Computed values

| crystal | space group | method | volume [Å³/atom] |
|---|---|---|---|
| RuNiAl2 | P4/mmm | DFT (PBE) | 13 |